Compound & System & Functional & Remark & Energy cost of releasing the etch product from the surface into the gas phase [eV] \\
\hline
α-AlF3(11-20) slab & reaction AlH3* → Al vacancy + AlH3(g) at a top Al atom (originally bonded to 5 F), 1.39 nm² cell & r2SCAN+rVV10 & not checked against measurements; a state may be metastable & 3.12 \\
clean surface of amorphous Al2O3 & reaction AlCl3(CO)* + 3 H* (on O) → Al vacancy holding 3 H + AlCl3(CO)(g) at a top Al atom (originally bonded to 3 O), 1.11 nm² cell & ωB97M-V//r2SCAN+rVV10 & not checked against measurements; a state may be metastable; one patch of a glass that a learned potential made & 2.58 \\